1. Ir2ScCa4ICl [I4/mcm]: r2SCAN density 5.39 g/cm³, energy above competing phases 123 meV/atom, cohesive energy 4.28 eV/atom, states at Fermi level 0.42 per eV per atom
2. (0001) Ti2CS2 surface [P-3m1]: r2SCAN surface energy 0.0 J/m²
3. (1 9 0) BiPt3Sb2 surface [Cmcm]: PBEsol surface energy 0.8 J/m²
4. MoBiSrLiO6 [P21]: HSE06 calculated band gap 3.4 eV